DFT results

formula, symmetry, system, theory, result
the (109)[010] symmetric tilt grain boundary in C11b WSi2, -, -, r²SCAN, "min. Si-Si interatomic distance, d_min 2.27 Å; minimum Si-W internuclear distance 2.34 Å; min. W-W interatomic distance, d_min 3.09 Å"
NiSi, "Pnma, orthorhombic", "MnP structure with b < a < c, strained uniaxially along the (100) normal, no lateral cell relaxation", r²SCAN, min. Si-Si distance at max. stress (neighbors defined at zero strain) 2.88 Å; longest Si–Si bond length at peak stress (bonds as defined in the unstrained crystal) 2.88 Å